Simulation summary

## hexagonal WC (tungsten carbide) [P-6m2], 1/3[11-20](0001) slip
PBEsol on r²SCAN geometries results
remark: not checked against measurements
unstable stacking energy, atoms relaxed laterally as well as along the fault normal: 2857 mJ/m²

## cubic GaSb (gallium antimonide) [F-43m], 1/2[1-10](111) slip, shuffle set, 2% biaxial compressive strain in the slip plane
r2SCAN results
remark: not checked against measurements
unstable stacking energy, atoms relaxed laterally as well as along the fault normal: 931 mJ/m²
position of the unstable stacking fault as a fraction of the slip vector (normal and lateral relaxation): 0.5

## tetragonal TiAl (titanium aluminide) [P4/mmm], 1/6[11-2](111) slip, ε⊥ = −3% (tension positive), energies as enthalpies at the resulting constant normal stress
LDA on r²SCAN geometries results
remark: not checked against measurements
unstable stacking fault energy γ_usf with relaxation only normal to the slip plane: 412 mJ/m²
γ-surface energy at the full slip vector, atoms relaxed only perpendicular to the slip plane: 166 mJ/m²

## cubic SiC (silicon carbide) [F-43m], 1/2[1-10](111) slip, shuffle set, 2% biaxial compressive strain in the slip plane
PBEsol on r²SCAN geometries results
remark: not checked against measurements
unstable stacking energy, atoms relaxed laterally as well as along the fault normal: 3221 mJ/m²

## cubic BeSe (beryllium selenide) [F-43m], 1/2[110](001) slip, cut between adjacent atomic planes with a spacing of 1.29 Å
PBEsol on r²SCAN geometries results
remark: not checked against measurements
unstable stacking energy, atoms relaxed laterally as well as along the fault normal: 2543 mJ/m²

## hexagonal GaP (gallium phosphide) [P6_3mc], 1/3[-1-123](11-22) slip, cut between adjacent atomic planes with a spacing of 1.23 Å
r2SCAN results
remark: not checked against measurements
unstable stacking fault energy γ_usf with relaxation only normal to the slip plane: 2131 mJ/m²
position of the unstable stacking fault as a fraction of the slip vector (normal relaxation only): 0.75
theoretical shear strength from the maximum slope of the γ-surface slip path, with relaxation only perpendicular to the slip plane: 20.36 GPa

## cubic AlAs (aluminum arsenide) [F-43m], 1/6[11-2](111) slip, slip between the narrowly spaced planes (glide set), 3% out-of-plane tension, p–V-type work against that constant normal stress counted
r2SCAN results
remark: not checked against measurements
unstable stacking fault energy γ_usf with relaxation only normal to the slip plane: 1245 mJ/m²
position of the unstable stacking fault as a fraction of the slip vector (normal relaxation only): 0.5
theoretical shear strength from the maximum slope of the γ-surface slip path, with relaxation only perpendicular to the slip plane: 17.52 GPa
γ-surface energy at the full slip vector, atoms relaxed only perpendicular to the slip plane: 17.5 mJ/m²

## RuAl [Pm-3m], slip by [001] on (110), under 3% compressive strain along the plane's normal, counting the work against that constant stress
PBEsol on r²SCAN geometries results
remark: not checked against measurements; the true top may lie between two points
unstable stacking energy, atoms relaxed laterally as well as along the fault normal: 1227 mJ/m²